Cr2RuPt (space group Pmmm) was studied in SevenNet-0 (machine-learned potential), where its shear modulus (Hill average) equals 54.74 GPa, its Young's modulus (Hill average) equals 153.0 GPa, its highest zone-centre vibration of the computed cell equals 232.4 cm⁻¹, its Poisson's ratio (Hill average) equals 0.398, its longitudinal speed of sound in a polycrystal equals 5.101 km/s and its transverse speed of sound in a polycrystal equals 2.103 km/s. NbCo3 (space group R-3m) was studied in MACE-MPA-0 (machine-learned potential), where its shear modulus (Hill average) equals 96.68 GPa, its Young's modulus (Hill average) equals 255.0 GPa, its elastic constant C11 equals 387.2 GPa, its elastic constant C12 equals 182.4 GPa, its elastic constant C13 equals 145.6 GPa and its elastic constant C33 equals 388.4 GPa. bismuth thallium iron oxide (BiTl₂FeO₆) (space group R3) was studied in HSE06 (remark: not the ground state), where its shear modulus (Hill average) equals 44.59 GPa, its Young's modulus (Hill average) equals 121.7 GPa, its elastic constant C11 equals 252.4 GPa, its elastic constant C12 equals 149.8 GPa, its elastic constant C13 equals 111.7 GPa and its elastic constant C33 equals 159.0 GPa. Lu₂SbO₂ (space group I4/mmm) was studied in SevenNet-0 (machine-learned potential), where its shear modulus (Hill average) equals 22.04 GPa, its Young's modulus (Hill average) equals 59.46 GPa, its elastic constant C11 equals 125.8 GPa, its elastic constant C12 equals 97.54 GPa, its elastic constant C13 equals 30.57 GPa and its elastic constant C33 equals 75.83 GPa. Within PET-OMat-S (machine-learned potential), the Ir-Co-Ni compound IrCo₄Ni₃ (space group P3m1) is found to have a shear modulus (Hill average) of 101.5 GPa, a Young's modulus (Hill average) of 262.8 GPa, an elastic constant C11 of 372.6 GPa, an elastic constant C12 of 162.9 GPa, an elastic constant C13 of 116.6 GPa and an elastic constant C33 of 375.2 GPa. Within SevenNet-l3i5 (machine-learned potential), niobium bismuth oxide (NbBi₆O₁₂) (space group R3̄) is found to have a shear modulus (Hill average) of 33.19 GPa, a Young's modulus (Hill average) of 88.20 GPa, an elastic constant C11 of 124.2 GPa, an elastic constant C12 of 67.37 GPa, an elastic constant C13 of 54.27 GPa and an elastic constant C33 of 177.1 GPa. Within PET-OMat-S (machine-learned potential), Zn6STe5 (space group P3m1) is found to have a shear modulus (Hill average) of 20.47 GPa, a Young's modulus (Hill average) of 53.29 GPa, an elastic constant C11 of 73.14 GPa, an elastic constant C12 of 35.13 GPa, an elastic constant C13 of 24.26 GPa and an elastic constant C33 of 89.05 GPa. barium scandium oxide (Ba₂Sc₂O₅) (space group P4/mmm) was studied in rigid-ion Morse (force field), where its shear modulus (Hill average) equals 48.05 GPa, its Young's modulus (Hill average) equals 125.9 GPa, its elastic constant C11 equals 191.5 GPa, its elastic constant C12 equals 142.1 GPa, its elastic constant C13 equals 53.30 GPa and its elastic constant C33 equals 151.6 GPa. potassium rubidium silver bromide (KRb₅Ag₂Br₄) (space group C2/m) was studied in PBEsol, where its shear modulus (Hill average) equals 5.76 GPa, its Young's modulus (Hill average) equals 14.82 GPa, its Poisson's ratio (Hill average) equals 0.287, its longitudinal speed of sound in a polycrystal equals 2.384 km/s and its transverse speed of sound in a polycrystal equals 1.304 km/s. Within MACE-MPA-0 (machine-learned potential), ZrNbSiGe (space group Pmmm) is found to have a shear modulus (Hill average) of 55.67 GPa, a Young's modulus (Hill average) of 147.3 GPa, a Poisson's ratio (Hill average) of 0.323, a longitudinal speed of sound in a polycrystal of 5.611 km/s, a transverse speed of sound in a polycrystal of 2.866 km/s and an elastic Debye temperature of 368.6 K. cesium copper hafnium selenide (Cs₂Cu₂HfSe₄) (space group P1) was studied in MACE-MPA-0+D3(BJ) (machine-learned potential), where its shear modulus (Hill average) equals 10.19 GPa, its Young's modulus (Hill average) equals 26.21 GPa, its highest zone-centre vibration of the computed cell equals 262.5 cm⁻¹, its energy relative to the C222 order with 100% unlike pairs equals 97.31 meV/atom, its Poisson's ratio (Hill average) equals 0.286 and its longitudinal speed of sound in a polycrystal equals 2.447 km/s. yttrium manganese platinum silicide (Y₂MnPt₃Si₄) (space group P4̄m2) was studied in SevenNet-0 (machine-learned potential), where its shear modulus (Hill average) equals 27.75 GPa, its Young's modulus (Hill average) equals 77.69 GPa, its elastic constant C11 equals 159.6 GPa, its elastic constant C12 equals 109.1 GPa, its elastic constant C13 equals 116.4 GPa and its elastic constant C33 equals 163.0 GPa. the Fe-Co-Ni compound FeCoNi₆ (space group Pmm2) was studied in MEAM (force field), where its shear modulus (Hill average) equals 84.52 GPa, its Young's modulus (Hill average) equals 220.0 GPa, its Poisson's ratio (Hill average) equals 0.302, its longitudinal speed of sound in a polycrystal equals 5.849 km/s, its transverse speed of sound in a polycrystal equals 3.117 km/s and its elastic Debye temperature equals 464.2 K. Within r²SCAN, indium thallium fluoride (InTlF₆) (space group R3̄) is found to have a shear modulus (Hill average) of 17.55 GPa, a Young's modulus (Hill average) of 43.13 GPa, an elastic constant C11 of 40.24 GPa, an elastic constant C12 of 6.25 GPa and an elastic constant C13 of 28.05 GPa. Within PET-OMAD-S (machine-learned potential), BeCd₂SSe₂ (space group Imm2) is found to have a shear modulus (Hill average) of 21.09 GPa, a Young's modulus (Hill average) of 56.80 GPa, a Poisson's ratio (Hill average) of 0.346, a longitudinal speed of sound in a polycrystal of 4.178 km/s, a transverse speed of sound in a polycrystal of 2.025 km/s and an elastic Debye temperature of 238.9 K. Within SevenNet-0 (machine-learned potential), the Cu-Co-Al compound Cu₄CoAl₅ (space group P4/mmm) (remark: doubtful: it relaxed to a cell whose proportions differ from the given one's by over 8%) is found to have a shear modulus (Hill average) of 28.71 GPa, a Young's modulus (Hill average) of 79.98 GPa, an elastic constant C11 of 164.9 GPa, an elastic constant C12 of 114.8 GPa, an elastic constant C13 of 111.5 GPa and an elastic constant C33 of 129.7 GPa. Within PET-OMAD-S (machine-learned potential), the Ag-Al compound Ag₇Al (space group I4/mmm) is found to have a shear modulus (Hill average) of 38.41 GPa, a Young's modulus (Hill average) of 103.4 GPa, an elastic constant C11 of 146.6 GPa, an elastic constant C12 of 95.49 GPa, an elastic constant C13 of 95.24 GPa and an elastic constant C33 of 146.0 GPa. Within PBEsol, the Nb-W-Mo compound NbW₄Mo₅ (space group P4/mmm) is found to have a shear modulus (Hill average) of 139.4 GPa, a Young's modulus (Hill average) of 360.3 GPa, an elastic constant C11 of 518.0 GPa, an elastic constant C12 of 167.6 GPa, an elastic constant C13 of 179.1 GPa and an elastic constant C33 of 513.8 GPa. L12-ordered AgCu₃ was studied in PET-MAD-S 1.6 (machine-learned potential), where its shear modulus (Hill average) equals 45.09 GPa, its Young's modulus (Hill average) equals 120.4 GPa, its elastic constant C11 equals 154.9 GPa, its elastic constant C12 equals 105.3 GPa, its elastic constant C44 equals 67.20 GPa and its Poisson's ratio (Hill average) equals 0.335. Within SevenNet-0 (machine-learned potential), the Ta-Cr compound Ta₂Cr₃ (space group I4/mmm) is found to have a shear modulus (Hill average) of 21.42 GPa, a Young's modulus (Hill average) of 62.30 GPa, an elastic constant C11 of 329.9 GPa, an elastic constant C12 of 201.6 GPa, an elastic constant C13 of 194.9 GPa and an elastic constant C33 of 242.8 GPa. Within r²SCAN, sodium lanthanum thallium iodide (NaLaTl₂I₆) (space group R3) is found to have a shear modulus (Hill average) of 3.93 GPa, a Young's modulus (Hill average) of 10.75 GPa, an elastic constant C11 of 20.13 GPa, an elastic constant C12 of 13.83 GPa and an elastic constant C13 of 10.67 GPa. Within PET-OMAD-S (machine-learned potential), Ag₆SbPS₆ (space group R3) is found to have a shear modulus (Hill average) of 5.48 GPa, a Young's modulus (Hill average) of 15.52 GPa, an elastic constant C11 of 46.60 GPa, an elastic constant C12 of 15.82 GPa, an elastic constant C13 of 32.66 GPa and an elastic constant C33 of 35.24 GPa. H₅NCl₂ (space group Imm2) was studied in PBEsol+D3, where its shear modulus (Hill average) equals 6.51 GPa, its Young's modulus (Hill average) equals 17.87 GPa and its Poisson's ratio (Hill average) equals 0.373. Within PET-OMat-S (machine-learned potential), the Zr-Ti-V-Pt compound ZrTiV₃Pt (space group R3m) is found to have a shear modulus (Hill average) of 55.89 GPa, a Young's modulus (Hill average) of 150.7 GPa, an elastic constant C11 of 224.1 GPa, an elastic constant C12 of 134.3 GPa, an elastic constant C13 of 124.2 GPa and an elastic constant C33 of 276.3 GPa.